Computed values

Within r2SCAN-D4//ωB97X-D3(BJ), the polar dissociation of an isolated TiF$_3$(NH$_2$) molecule to TiF$_2$(NH$_2$)⁺ and F⁻ by electron impact (remark: not checked against measurements) is found to have a thermodynamic threshold energy at 0 K of 10.61 eV.
Within B2GP-PLYP-D3(BJ)//ωB97X-D3(BJ), the gas-phase dissociative electron attachment e⁻ + AsH2(NMe2) → AsH2 + NMe2⁻ (remark: not checked against measurements) is found to have a thermodynamic threshold energy at 0 K of 1.82 eV.
the polar dissociation of an isolated TaF$_4$Cl molecule to TaF$_3$Cl⁺ and F⁻ by electron impact was studied in CCSD(T)//ωB97X-D3(BJ) (remark: not checked against measurements), where its thermodynamic threshold energy at 0 K equals 10.05 eV.
the VOCl + Cl⁺ + 2e⁻ channel in the electron ionization of gas-phase VOCl$_2$ was studied in CCSD(T)//ωB97X-D3(BJ) (remark: not checked against measurements; some of this molecule's thresholds have a large triples correction), where its thermodynamic threshold energy at 0 K equals 17.15 eV.
Within B2GP-PLYP-D3(BJ)//ωB97X-D3(BJ), the gas-phase dissociative electron attachment e⁻ + WPhCl5 → WPhCl4⁻ + Cl (remark: not checked against measurements) is found to have a thermodynamic threshold energy at 0 K of -0.87 eV.
the gas-phase dissociative electron attachment e⁻ + SnH3(SiMe3) → SnH2(SiMe3)⁻ + H was studied in B2GP-PLYP-D3(BJ)//ωB97X-D3(BJ) (remark: not checked against measurements), where its thermodynamic threshold energy at 0 K equals 1.21 eV.
the Y(OH)$_2$⁺ + OH + 2e⁻ channel in electron ionization of gas-phase Y(OH)$_3$ was studied in PBE0-D3(BJ)//ωB97X-D3(BJ) (remark: not checked against measurements), where its thermodynamic threshold energy at 0 K equals 10.75 eV.
Within B2GP-PLYP-D3(BJ)//ωB97X-D3(BJ), the gas-phase electron-impact dissociative ionization AlCl2(OH2) + e⁻ → Cl⁺ + AlCl(OH2) + 2e⁻ (remark: not checked against measurements) is found to have a thermodynamic threshold energy at 0 K of 16.38 eV.
Within PBE0-D3(BJ)//ωB97X-D3(BJ), the gas-phase dissociative ionization e⁻ + MoPhCl5 → MoPhCl4 + Cl⁺ + 2 e⁻ (remark: not checked against measurements) is found to have a thermodynamic threshold energy at 0 K of 14.13 eV.
Within ωB97M-V//ωB97X-D3(BJ), the gas-phase dissociative ionization e⁻ + AlCl(NEt2) → AlCl⁺ + NEt2 + 2 e⁻ (remark: not checked against measurements) is found to have a thermodynamic threshold energy at 0 K of 10.93 eV.
Within ωB97M-V//ωB97X-D3(BJ), the AsH$_2$⁺ + OH + 2e⁻ channel in electron ionization of gas-phase AsH$_2$(OH) (remark: not checked against measurements) is found to have a thermodynamic threshold energy at 0 K of 12.55 eV.
Within PBE0-D3(BJ)//ωB97X-D3(BJ), the gas-phase dissociative ionization e⁻ + Mo(CO)(PH3) → Mo(CO)⁺ + PH3 + 2 e⁻ (remark: not checked against measurements; a ground state's spin is unsure; the neutral has a lower form) is found to have a thermodynamic threshold energy at 0 K of 7.61 eV.
Within r2SCAN-D4//ωB97X-D3(BJ), the gas-phase ion-pair formation e⁻ + Sb(vinyl)3 → Sb(vinyl)2⁺ + C2H3⁻ + e⁻ (remark: not checked against measurements) is found to have a thermodynamic threshold energy at 0 K of 9.21 eV.
Within PBE0-D3(BJ)//ωB97X-D3(BJ), the gas-phase dissociative ionization e⁻ + Hf(SH) → Hf⁺ + SH + 2 e⁻ (remark: not checked against measurements; an atom's spin-orbit lowering may be too small; the neutral has a lower form) is found to have a thermodynamic threshold energy at 0 K of 10.36 eV.
Within ωB97M-V//ωB97X-D3(BJ), the gas-phase ion-pair formation e⁻ + PH(OMe) → P(OMe)⁺ + H⁻ + e⁻ (remark: not checked against measurements) is found to have a thermodynamic threshold energy at 0 K of 10.19 eV.
the gas-phase dissociative ionization e⁻ + EtSH → CH3CHSH⁺ + H + 2 e⁻ (parent molecule: ethanethiol) was studied in CCSD(T)//ωB97X-D3(BJ) (remark: not checked against measurements), where its thermodynamic threshold energy at 0 K equals 10.89 eV.